First-principles data

We ran r2SCAN meta-GGA on Ta5Nb4Pd (P4/mmm) and found that its DOS within ~0.2 eV of E$_F$ is 1.047 states/eV per atom.
We ran SG4 on the (100) facet of rhodium platinum boride RhPt$_2$B (Pmmn, no. 59) (6.9 Å film) and found that its DOS within ~0.2 eV of E$_F$ is 0.834 states/eV per atom.
We ran r2SCAN+rVV10 on the tungsten cobalt germanide WCoGe (P$\bar{6}$2m, no. 189) and found that its DOS within ~0.2 eV of E$_F$ is 0.517 states/eV per atom, its spin polarization around the Fermi energy is -16.11 % and its largest single-site spin moment (m$_{max}$) is 1.159 μB.
We ran GGA-PBEsol on the manganese zinc oxide Mn$_2$ZnO$_6$ (P$\bar{3}$1m, no. 162) and found that its DOS within ~0.2 eV of E$_F$ is 0.394 states/eV per atom, its spin polarization around the Fermi energy is 100 %, its Voigt–Reuss–Hill shear modulus is 72.12 GPa, its Young's modulus (Voigt–Reuss–Hill average) is 188.5 GPa, its C$_{11}$ is 326.5 GPa and its C$_{12}$ is 143.2 GPa.
We ran DFT-LDA on the (110) facet of Zr-Fe-Cu compound Zr$_3$Fe$_2$Cu (P4/mmm, no. 123) (4.4 Å film) (remark: doubtful) and found that its DOS within ~0.2 eV of E$_F$ is 0.938 states/eV per atom.
When the (10$\bar{1}$0) facet of Mg-Au-Zn-Al compound MgAu$_4$Zn$_2$Al (R$\bar{3}$m, no. 166) (5.2 Å film) is calculated with PBEsol+D3(BJ) (remark: doubtful), the DOS within ~0.2 eV of E$_F$ is 0.275 states/eV per atom.
When Ti2VSi2Ge (Cmmm) is calculated with HSE06 hybrid DFT, the DOS within ~0.2 eV of E$_F$ is 0.412 states/eV per atom.
We ran HISS on the (11$\bar{2}$0) facet of Ni-Au-Ag-In compound NiAuAgIn$_2$ (P3m1, no. 156) (4.4 Å film) (remark: doubtful) and found that its DOS within ~0.2 eV of E$_F$ is 0.386 states/eV per atom.
When the (11$\bar{2}$0) facet of tantalum tungsten nitride TaW$_3$N$_4$ (P$\bar{6}$m2, no. 187) (5.7 Å film) is calculated with r2SCAN+SOC, the DOS within ~0.2 eV of E$_F$ is 0.450 states/eV per atom.
We ran BEEF-vdW on the (100) facet of Au-Ag-Cu compound Au$_5$Ag$_2$Cu (I4/mmm, no. 139) (10.0 Å film) (remark: doubtful) and found that its DOS within ~0.2 eV of E$_F$ is 0.287 states/eV per atom.
When the (010) facet of Y-Sc compound Y$_3$Sc$_7$ (C2/m, no. 12) (4.7 Å film) is calculated with r2SCAN+rVV10, the DOS within ~0.2 eV of E$_F$ is 2.760 states/eV per atom.
When the (100) facet of Ta-Mo compound TaMo$_6$ (I4/mmm, no. 139) (6.3 Å film) is calculated with r2SCAN meta-GGA (remark: doubtful: the cells may differ in a second way, such as a distortion that only some of them made, so their differences needn't come from the stated change), the DOS within ~0.2 eV of E$_F$ is 0.948 states/eV per atom.
When the calcium copper antimonide CaCuSb (P6$_3$/mmc, no. 194) is calculated with PBEsol+D3, the DOS within ~0.2 eV of E$_F$ is 0.162 states/eV per atom.
We ran r2SCAN+D3(BJ)-ATM on the (010) surface of ZrTiTe3 (P21/m) (9.5 Å film) and found that its DOS within ~0.2 eV of E$_F$ is 0.475 states/eV per atom.
When a (110)-cut slab of Zr-Pd-In compound ZrPd$_2$In (about 7 Å thick, with Al for the outermost In) is calculated with TASK (remark: doubtful), the DOS within ~0.2 eV of E$_F$ is 0.601 states/eV per atom.
We ran r2SCAN+SOC on the (11$\bar{2}$0) facet of Sc$_2$SbSe (P$\bar{6}$m2, no. 187) (3.9 Å film) and found that its DOS within ~0.2 eV of E$_F$ is 0.610 states/eV per atom.
When the (10-11) surface of Yb5Si3 (P63/mcm) (7.1 Å film) is calculated with r2SCAN meta-GGA (remark: doubtful: the cells may differ in a second way, such as a distortion that only some of them made, so their differences needn't come from the stated change), the DOS within ~0.2 eV of E$_F$ is 4.148 states/eV per atom.
When the (100) facet of Sr-Rh-Zn compound SrRh$_2$Zn$_2$ (I4/mmm, no. 139) (4.3 Å film) is calculated with r2SCAN meta-GGA, the DOS within ~0.2 eV of E$_F$ is 0.625 states/eV per atom.
When the (001) facet of Sc-Co compound Sc$_5$Co$_2$ (C2/c, no. 15) (15.8 Å film) is calculated with HSE06 hybrid DFT, the DOS within ~0.2 eV of E$_F$ is 0.726 states/eV per atom.
We ran r2SCAN meta-GGA on the (100) facet of Ta-Mn compound Ta$_4$Mn (I4/m, no. 87) (10.8 Å film) and found that its DOS within ~0.2 eV of E$_F$ is 0.817 states/eV per atom.
When the (110) facet of La$_4$SbSe$_2$S (Imma, no. 74) (15.2 Å film) is calculated with GGA-PBEsol (remark: doubtful), the DOS within ~0.2 eV of E$_F$ is 0.507 states/eV per atom.
We ran r2SCAN+D3(BJ)-ATM on the (010) facet of niobium vanadium carbide NbVC (C2/m, no. 12) (9.0 Å film) and found that its DOS within ~0.2 eV of E$_F$ is 0.589 states/eV per atom.
We ran GGA-PBEsol on the (010) surface of LaSc2Ga4 (Immm) (8.3 Å film) and found that its DOS within ~0.2 eV of E$_F$ is 0.880 states/eV per atom.
We ran BEEF-vdW on the (001) surface of Au3Cu2 (C2/m) (13.4 Å film) and found that its DOS within ~0.2 eV of E$_F$ is 0.302 states/eV per atom.
We ran AM05 on the (001) facet of vanadium niobium oxide VNbO$_4$ (C2/m, no. 12) (6.2 Å film) and found that its DOS within ~0.2 eV of E$_F$ is 0.529 states/eV per atom, its spin polarization around the Fermi energy is 99.95 % and its largest single-site spin moment (m$_{max}$) is 1.801 μB.
We ran r2SCAN meta-GGA on the barium aluminum germanide Ba$_3$Al$_2$Ge$_2$ (Immm, no. 71) and found that its DOS within ~0.2 eV of E$_F$ is 0.369 states/eV per atom.
When the (001) facet of lanthanum nickel silicide La$_2$Ni$_3$Si$_2$ (C2/m, no. 12) (11.9 Å film) is calculated with GGA-PBEsol, the DOS within ~0.2 eV of E$_F$ is 0.698 states/eV per atom.
When a (10-10) film of Pt (about 10 Å thick, with Rh for the outermost Pt) is calculated with GGA-PBEsol, the DOS within ~0.2 eV of E$_F$ is 1.774 states/eV per atom.
When the (110) facet of Nb-Pd-Zn compound NbPd$_3$Zn$_2$ (P4/mmm, no. 123) (8.0 Å film) is calculated with HSE06 hybrid DFT, the DOS within ~0.2 eV of E$_F$ is 0.394 states/eV per atom.
We ran r2SCAN meta-GGA on Ti4CuGa5 (P4/m) and found that its DOS within ~0.2 eV of E$_F$ is 0.568 states/eV per atom.
We ran WC on the (100) surface of NbAuAl (I4mm) (8.9 Å film) and found that its DOS within ~0.2 eV of E$_F$ is 0.589 states/eV per atom.
We ran vdW-DF-cx on the (101) facet of barium copper oxide Ba$_3$Cu$_2$O$_6$ (I4/mmm, no. 139) (7.7 Å film) and found that its DOS within ~0.2 eV of E$_F$ is 0.835 states/eV per atom.